We ran HSE06 hybrid DFT on wolframite-type gallium tantalate (-1% equibiaxial strain in (010)) and found that its volume is 10.5 Å³ per atom.
We ran r2SCAN meta-GGA on monoclinic Pt₃Si (-1% equibiaxial strain in (100)) and found that its density of states within about 0.2 eV of the Fermi level is 0.191 states/eV per atom, its energy relative to the unstrained cell is 2.840 meV/atom and its mean in-plane stress, positive in tension is -3.066 GPa.
We ran GGA-PBEsol on Cs₂MoBr₅I in No. 107 (-2.25% equibiaxial strain in (001)) and found that its density of states within about 0.2 eV of the Fermi level is 0.631 states/eV per atom, its spin polarisation near the Fermi level is 100 %, its largest spin moment on one atom is 1.641 μB, its energy relative to the unstrained cell is 1.922 meV/atom and its mean in-plane stress, positive in tension is -0.409 GPa.
We ran HSE06 hybrid DFT on NbC₂ (niobium dicarbide) in No. 191 and found that its density of states within about 0.2 eV of the Fermi level is 0.383 states/eV per atom and its mean Fermi velocity is 9.562 10⁵ m/s.
When InSnCu₂ in No. 164 (P3̄m1 atomic arrangement with 50% mixed pairs) is calculated with GGA-PBEsol, the volume is 18.2 Å³ per atom.
We ran SevenNet-l3i5 (machine-learned potential) on FePt₂Rh in No. 119 and found that its volume is 14.5 Å³ per atom.
We ran GGA-PBEsol on ordered CsAl₀.₅Ga₀.₅C₂O₆ in No. 2 ([100] axis strained uniaxially by -2%) and found that its volume is 13.2 Å³ per atom.
We ran LAK on CoAl₆Ge₂ in No. 174 and found that its calculated band gap is 0.00 eV.